Simulation summary

We ran r2SCAN+U on the (010) surface of SrFe3(P2O7)2 (space group P21/c) (ending in O (out of FeO2) over O, P, O, FeO (out of FeO2) and O, from the bulk band edges) and found that its electron affinity (EA) is 3.91 eV. When the (110) surface of ordered In<sub>0.5</sub>Al<sub>0.5</sub>N (space group Pna2<sub>1</sub>) (InN termination above InN, from the bulk band edges) is calculated with HSE06, the electron affinity (EA) is 3.24 eV.